Computed values

Calculations on ordered Ga$_{0.5}$Al$_{0.5}$Sb (space group No. 156) with DFT (PBEsol) yield a cell volume per atom of 29 Å^3/atom.

Calculations on MoSi$_2$C$_3$ (space group No. 156) with DFT (PBEsol) yield a formation energy from the elements of 0.1 eV atom⁻¹.

Calculations on As$_4$N$_3$F$_3$ (space group No. 12) with SevenNet-0 (machine-learned potential) yield a cell volume per atom of 14 Å^3/atom.

Calculations on ordered Ge$_{0.875}$Si$_{0.125}$ (space group No. 156) with DFT (r2SCAN) yield a cell volume per atom of 22 Å^3/atom.